Computed values

At the HSE level, CuHgSBr (No. 55) shows a computed band gap of 1.60 eV.

According to HSE, K₂Pa₂O₅F₂ (No. 139) has a computed band gap of 4.73 eV.

At the GW (G0W0@HSE06) level, Y₂Mo₂O₇ (No. 88) shows a computed band gap of 1.26 eV.

According to HSE, Mn₂FeN₂ (No. 139) has a computed band gap of 0.00 eV.

At the HSE level, FrYMnSe₃ (No. 63) shows a computed band gap of 3.00 eV.

At the r²SCAN level, Cu₂ZrTe₂Se (No. 12) shows a computed band gap of 0.31 eV.

According to HSE, Ba2CeO4 (I4/mmm) has a computed band gap of 4.37 eV.

According to HSE, BaVSe₃ (No. 36) has a computed band gap of 0.15 eV.

At the r²SCAN level, HfMnRh₄Zn₂ (No. 123) shows a computed band gap of 0.00 eV.

According to HSE, C₁₂H₁₆Cl₃N₈Ru (No. 15) has a computed band gap of 2.06 eV.

According to HSE, TlBaFe₂Br₈ (No. 1) has a computed band gap of 1.56 eV.

At the HSE level, Tl₂BaCr₂O₈ (No. 166) shows a computed band gap of 3.55 eV.

According to r²SCAN, Hf4V2C3S3 (C2/c) has a computed band gap of 0.00 eV.

At the HSE level, SrHfP₂ (No. 160) shows a computed band gap of 0.00 eV.

According to HSE, K₂F₁₃ (No. 2) has a computed band gap of 3.89 eV.

According to HSE, double perovskite Sr₂TmRuO₆ (remark: 4f levels left out) has a computed band gap of 2.33 eV.

According to HSE, K₂CeTbTe₄ (No. 10) (remark: 4f levels left out) has a computed band gap of 2.04 eV.

According to r²SCAN, BaPdSi (No. 14) has a computed band gap of 0.00 eV.

According to HSE, NaAg₂SeCl₈ (No. 10) has a computed band gap of 0.45 eV.

At the HSE level, Fr₂TaAt₆ (No. 139) shows a computed band gap of 0.96 eV.

According to r²SCAN+rVV10, CsTl₂BiI₆ (No. 146) has a computed band gap of 2.45 eV.

At the HSE level, ZnNiScO₄ (No. 15) shows a computed band gap of 2.00 eV.

At the HSE level, Sr(ClO4)2·4H2O (P-1) shows a computed band gap of 7.78 eV.

According to HSE, Ca₂AuN (No. 63) has a computed band gap of 0.00 eV.